Simulation summary

Crystal, Symmetry, System, Functional, Calculated Eg [eV], measured
CdYCaNaF8, I-4m2, -, HSE, 7.48, -
CdLaAsO, P4/nmm, start: PBE, GW (G0W0@PBE), 1.85, -
La2LiHO3, Immm, -, G0W0 with spin-orbit coupling, 3.87, -
K7SbS6, R3, -, HSE, 1.36, -
YCu3Te3, R-3, -, HSE, 1.25, "YCu3Te3 (trigonal, P-3): band gap = 0.72 eV (thermal gap from conductivity)"
Ca2H2O, P-3m1, -, r²SCAN, 2.44, -
Cd2AgLuTe4, I-42m, -, r²SCAN+rVV10, 1.73, -
Li2P2S6, C2/m, -, HSE, 2.84, -
HgScO2F, Pmmm, -, HSE, 3.94, -
KRbO, R-3m, -, HSE, 2.96, -
ordered Hg0.5Cd0.5P2, Pc, -, DD-RSH-CAM with spin-orbit coupling, 1.99, -
Hg, P6/mmm, nonmagnetic calculation, r²SCAN+rVV10, 0.00, "Hg (solid, R-3m): band gap = 0 eV (a metal, no gap)"